compound & symmetry & system & theory & computed least direct gap [eV] \\
\hline
Sr2SnSe5 & No. 18 & r2SCAN+rVV10 optimized structure & PBE0 & 2.45 \\
m-lanthanum vanadate & - & - & B3LYP & 5.53 \\